First-principles data

Crystal  Symmetry  System  Theory  Remark  Result
180° domain wall on the (010) plane of Pca2_1 HfO2  -  with the tetragonal pattern reversed and the polar layers shifted by half a cell, at +1% biaxial strain across the polar axis  HSE06 on r2SCAN+rVV10 geometries  not checked against measurements  wall energy 412.1 mJ/m²; barrier for the whole wall to move one step (with oxygen staying in its cation tetrahedron) 214.6 mJ/m²
clean Cu(111)  -  reaction [C2HN3]H* + RuO4 → [C2HN3]ORuO2(OH)* at a full inhibitor layer of 1,2,4-triazole (bound by triazole → C2H2N3* + ½ H2; 5.4 per nm²), 1.48 nm² cell, gas at 10 Pa  transition-state theory on r2SCAN+rVV10  not checked against measurements; from a constrained structure, not a true saddle; with estimated vibrations  log10 of the net rate per site in s⁻¹, ignoring competing reactions (150 °C) -9.3; log10 of the net rate per site in s⁻¹, ignoring competing reactions (250 °C) -7.3; log10 of the net rate per site in s⁻¹, ignoring competing reactions (350 °C) -6.0
F + La system (two neutral atoms in free space)  -  lowest electronic state found, head-on collision, by centre-of-mass energy  scalar-relativistic r2SCAN  not checked against measurements  distance of closest approach (at 1000 eV) 0.4912 Å
SiCl3CH2CHCH2 adsorbed on Ni-terminated δ-Ni2Si(100) (axes b < a < c)  -  -  rev-vdW-DF2  -  shortest bond from adsorbate C to surface Ni 2.05 Å; shortest bond from adsorbate Cl to surface Ni 2.30 Å; longest C-C bond length within the adsorbate 1.52 Å; C-Si bond length within the adsorbate 1.86 Å; longest Si-Cl bond length within the adsorbate 2.10 Å
a-SiO2 with a surface OH coverage of 4.1 per nm²  -  Mo(CO)6 adsorbed on a full inhibitor layer of butyltrihydroxysilane (bound by Si(nBu)(OH)3 + H* → SiC4H11O2* + H2O; 2.8 per nm²), 1.45 nm² cell, gas at 10 Pa  transition-state theory on rev-vdW-DF2//r2SCAN+rVV10  not checked against measurements; one patch of a glass that a learned potential made; the slab has a lower form; with estimated vibrations  log10 of the equilibrium fractional coverage by the intact molecule, ignoring reactions (250 °C) -7.8
wurtzite-type CoO(0001) surface with a bridging OH coverage of 5.7 nm⁻² (model of the native oxide of Co)  -  reaction Ru(tmm)(CO)3 → C7H5O3Ru* + H* (by C-H scission, and then H2O leaves to the gas, taking the surface's OH with it; Ru(tmm)(CO)3 = tricarbonyl(trimethylenemethane)ruthenium), 1.40 nm² cell  HSE06-D3(BJ)//r2SCAN+rVV10  r2SCAN+rVV10 missed its lab check on barriers; a lower path may exist  activation barrier (from the adsorbed state) 0.93 eV; transition-state energy (relative to the separated reactants) 0.26 eV
reaction TaFCl2(g) + e⁻ → TaFCl⁺(g) + Cl(g) + 2e⁻  -  -  CCSD(T)//ωB97X-D3(BJ)  not checked against measurements; a ground state's spin is unsure  thermochemical threshold energy at 0 K 12.81 eV
Ni(CH2CHCH)Cp adsorbed on Ni(111)  -  -  rev-vdW-DF2  -  net Bader charge on the adsorbate -0.39 e; work function change on adsorption (one adsorbate per 0.85 nm²) -1.21 eV; highest harmonic wavenumber of the adsorbate 3151 cm-1
diamond-cubic Ge  -  manganese diffusing interstitially, path: the lowest for long-range travel, charge +2  DFT-HSE06  -  migration barrier 0.60 eV
clean W(110)  -  inhibitor layer of hexamethyldisilazane (bound by SiMe3(NHSiMe3) → Si2C6H18N* + ½ H2), 1.48 nm² cell  RPBE//r2SCAN+rVV10  r2SCAN+rVV10 missed its lab check on layers' densities and losses; a molecule has in effect broken  saturation coverage (until sites run out or further molecules gain over 0.9 eV less than the first) 2.7 molecules per nm²
gaseous W(OMe)2  -  name: dimethoxotungsten  r2SCAN-D4//ωB97X-D3(BJ)  not checked against measurements; the ion is at best metastable  anion vertical detachment energy 0.86 eV
TiSi2  Fddd  silicon-site argon, with a the shortest axis and c the longest  RPBE  not checked against measurements  formation energy relative to that of Ar's most stable site (extreme Ti-rich limit, where a native defect costs no energy) 0.00 eV; formation energy relative to that of Ar's most stable site (extreme Si-rich limit, where a native defect costs no energy) 1.27 eV; formation energy relative to that of Ar's most stable site (chemical potentials midway between their two extremes) 0.00 eV
Ge_Se point defect in unsupported puckered 2D GeSe  -  -  DFT-HSE06  the same atoms are lower as another defect; such values missed their lab check  transition level above valence band (+1/0) -0.01 eV; transition level below conduction band (+1/0) 1.92 eV; transition level relative to the vacuum level (+1/0) -5.13 eV; transition level above valence band (0/-1) 1.24 eV; transition level below conduction band (0/-1) 0.67 eV; transition level relative to the vacuum level (0/-1) -3.88 eV
bare α-Al2O3(0001)  -  reaction Al* + BF3(g) → [1 B in Al's place]* + AlF3(g) at a top Al atom (originally bonded to 3 O), 1.37 nm² cell  rev-vdW-DF2//r2SCAN+rVV10  not checked against measurements  reaction energy of the conversion -0.64 eV
gaseous Ru(PhEt)(cod)⁻  -  doublet, anion of: (1,5-cyclooctadiene)(ethylbenzene)ruthenium  ωB97X-D3(BJ)  the ion is at best metastable  Hirshfeld charge on the Ru atom 0.39 e; Hirshfeld charge on the ethylbenzene ligand -0.62 e; Hirshfeld charge on the 1,5-cyclooctadiene ligand -0.77 e; Hirshfeld spin population on the Ru atom 0.06; Hirshfeld spin population on the ethylbenzene ligand 0.86; Hirshfeld spin population on the 1,5-cyclooctadiene ligand 0.08
bare (010) face of beta-phase Ga2O3  -  ligand transfer O* + Hhfac → O-H* + hfac*, which hands hfac to a top Ga atom (originally bonded to 3 O), 1.37 nm² cell  r2SCAN+rVV10  not checked against measurements; no saddle was found; the surface is metastable, as it has a lower form  activation barrier (from the start of the path) 0.00 eV